Computed values

* Ga4AlP4As (Imm2): MACE-MPA-0 (machine-learned potential) polycrystalline shear modulus in the Voigt-Reuss-Hill approximation 41.90 GPa, VRH-averaged elastic modulus E 107.3 GPa, Hill-averaged Poisson ratio 0.281, Vickers hardness predicted by an empirical model 6.327 GPa, polycrystalline longitudinal sound velocity 5.922 km/s, transverse elastic wave velocity in the polycrystal 3.269 km/s
* monoclinic CdSn2ZnO4 (Pm): MACE-MPA-0 (machine-learned potential) polycrystalline shear modulus in the Voigt-Reuss-Hill approximation 21.26 GPa, VRH-averaged elastic modulus E 56.01 GPa, Hill-averaged Poisson ratio 0.317, polycrystalline longitudinal sound velocity 3.578 km/s, transverse elastic wave velocity in the polycrystal 1.852 km/s, Debye temperature ΘD from the average sound velocity 244.7 K